Computed values

Task: estimate the r²SCAN result for Y₂FeAu (P4/mmm).
Answer: unscreened intraband plasma energy 3.41 eV, lowest principal unscreened plasma frequency 2.31 eV, lowest bulk plasmon energy 12.11 eV, plasmonic quality factor −ε1/ε2 at 633 nm 0.36, solar absorptance at zero transmittance 42 % and daylight transmission at 10 nm thickness 42 %

Q: What does r²SCAN give for BaMo₃Se₃ (P6₃/m)?
A: The unscreened intraband plasma energy is 2.60 eV, the lowest principal unscreened plasma frequency is 0.66 eV, the lowest bulk plasmon energy is 1.18 eV, the transparency bandwidth above the plasmon resonance is 0.00 eV, the solar absorptance at zero transmittance is 64 % and the daylight transmission at 10 nm thickness is 41 %.

Q: What does r²SCAN give for Ca₂TiRh₄As₃ (P4̄m2)?
A: The unscreened intraband plasma energy is 2.68 eV, the lowest principal unscreened plasma frequency is 2.08 eV, the lowest bulk plasmon energy is 15.77 eV, the solar absorptance at zero transmittance is 50 %, the daylight transmission at 10 nm thickness is 28 % and the spectral extent of optical hyperbolicity is 0.00 eV.

Task: estimate the r²SCAN result for ScFe₂Al₄ (I4/mmm).
Answer: unscreened intraband plasma energy 2.39 eV, lowest bulk plasmon energy 16.62 eV, solar absorptance at zero transmittance 48 %, daylight transmission at 10 nm thickness 24 % and ⟨ε2^inter⟩ (800–2500 nm) 30

Task: estimate the r²SCAN result for Ta₆RuRh₅ (Immm).
Answer: unscreened intraband plasma energy 6.09 eV, lowest principal unscreened plasma frequency 5.41 eV, lowest bulk plasmon energy 10.14 eV, solar absorptance at zero transmittance 36 %, daylight transmission at 10 nm thickness 15 % and spectral extent of optical hyperbolicity 0.00 eV

Q: What does r²SCAN give for Mo₆AlSi (Pm3̄)?
A: The unscreened intraband plasma energy is 5.13 eV, the lowest bulk plasmon energy is 21.86 eV, the solar absorptance at zero transmittance is 38 %, the daylight transmission at 10 nm thickness is 13 % and the ⟨ε2^inter⟩ (800–2500 nm) is 45.

Q: What does r²SCAN give for V₄FeRh (P4/mmm)?
A: The unscreened intraband plasma energy is 3.47 eV, the lowest principal unscreened plasma frequency is 2.90 eV, the lowest bulk plasmon energy is 12.17 eV, the solar absorptance at zero transmittance is 36 %, the daylight transmission at 10 nm thickness is 14 % and the spectral extent of optical hyperbolicity is 0.00 eV.

Q: What does r²SCAN give for TaCoIr (P6₃/mmc)?
A: The unscreened intraband plasma energy is 3.25 eV, the lowest principal unscreened plasma frequency is 2.80 eV, the lowest bulk plasmon energy is 10.94 eV, the solar absorptance at zero transmittance is 45 %, the daylight transmission at 10 nm thickness is 15 % and the spectral extent of optical hyperbolicity is 0.00 eV.

Q: What does r²SCAN give for LaY₂ScSe₄ (P2/m)?
A: The unscreened intraband plasma energy is 5.38 eV, the lowest principal unscreened plasma frequency is 5.28 eV, the lowest bulk plasmon energy is 16.40 eV, the plasmonic quality factor −ε1/ε2 at 633 nm is 1.1, the solar absorptance at zero transmittance is 37 % and the daylight transmission at 10 nm thickness is 73 %.

Task: estimate the r²SCAN result for La₄CS₃ (P2/c).
Answer: unscreened intraband plasma energy 3.38 eV, lowest principal unscreened plasma frequency 2.74 eV, lowest bulk plasmon energy 1.50 eV, transparency bandwidth above the plasmon resonance 0.00 eV, solar absorptance at zero transmittance 61 % and daylight transmission at 10 nm thickness 69 %

Task: estimate the r²SCAN result for MnPt₅Si (P4/mmm).
Answer: unscreened intraband plasma energy 5.49 eV, lowest principal unscreened plasma frequency 5.31 eV, plasmonic quality factor −ε1/ε2 at 633 nm 0.01, solar absorptance at zero transmittance 38 %, daylight transmission at 10 nm thickness 17 % and ⟨ε2^inter⟩ (800–2500 nm) 27

Task: estimate the r²SCAN result for CaLaIn₂ (P4/mmm).
Answer: unscreened intraband plasma energy 4.09 eV, lowest principal unscreened plasma frequency 3.76 eV, lowest bulk plasmon energy 10.15 eV, plasmonic quality factor −ε1/ε2 at 633 nm 0.30, solar absorptance at zero transmittance 39 % and daylight transmission at 10 nm thickness 22 %

Q: What does r²SCAN+rVV10 give for PtBi₅ (Cm)?
A: The unscreened intraband plasma energy is 3.94 eV, the lowest principal unscreened plasma frequency is 3.12 eV, the lowest bulk plasmon energy is 15.24 eV, the plasmonic quality factor −ε1/ε2 at 633 nm is 0.36, the solar absorptance at zero transmittance is 31 % and the daylight transmission at 10 nm thickness is 14 %.

Task: estimate the r²SCAN result for Mg₂Zr₃Au₃ (P6₃/mcm).
Answer: unscreened intraband plasma energy 2.17 eV, lowest principal unscreened plasma frequency 1.73 eV, lowest bulk plasmon energy 12.47 eV, plasmonic quality factor −ε1/ε2 at 633 nm 0.33, solar absorptance at zero transmittance 40 % and daylight transmission at 10 nm thickness 22 %

Task: estimate the r²SCAN result for LaYNiIr (Amm2).
Answer: unscreened intraband plasma energy 3.99 eV, lowest principal unscreened plasma frequency 3.69 eV, lowest bulk plasmon energy 10.76 eV, solar absorptance at zero transmittance 42 %, daylight transmission at 10 nm thickness 19 % and spectral extent of optical hyperbolicity 0.00 eV

Q: What does r²SCAN give for CrNi₂Pt (P4/mmm)?
A: The unscreened intraband plasma energy is 5.03 eV, the lowest principal unscreened plasma frequency is 4.95 eV, the lowest bulk plasmon energy is 22.52 eV, the plasmonic quality factor −ε1/ε2 at 633 nm is 0.12, the solar absorptance at zero transmittance is 33 % and the daylight transmission at 10 nm thickness is 10 %.